ZnInGaO4 (space group R3m, #160), Br substitutional on O (Br_O), defects of charge +1 on oxygen sites surrounded by 1 Ga and 3 Zn, ordered structural model, phonon scattering by carriers ignored, mean over crystal directions by r2SCAN + T-matrix and Boltzmann transport (remark: this method missed its lab check on dopants that give free carriers; the defect's scattering is probably a little low; the real, disordered material conducts heat much less well) => lattice thermal conductivity at 300 K (1e17 defects/cm³) 24.0 W/(m K), lattice thermal conductivity at 300 K (1e18 defects/cm³) 23.8 W/(m K), lattice thermal conductivity at 300 K (1e19 defects/cm³) 22.8 W/(m K), lattice thermal conductivity at 300 K (1e20 defects/cm³) 18.4 W/(m K), lattice thermal conductivity at 300 K (1e21 defects/cm³) 11.3 W/(m K)
BN (space group F-43m, #216), Co substitutional on B (Co_B), uncharged, 2 unpaired e⁻ by r2SCAN + T-matrix and Boltzmann transport (remark: this method missed its lab check; leaves out scattering by the defect's spin or reorientation; rough, as its electronic state depends on the k-points; the force constants are rough) => lattice thermal conductivity at 300 K (1e17 defects/cm³) 810 W/(m K), lattice thermal conductivity at 300 K (1e18 defects/cm³) 777 W/(m K), lattice thermal conductivity at 300 K (1e19 defects/cm³) 611 W/(m K), lattice thermal conductivity at 300 K (1e20 defects/cm³) 286 W/(m K)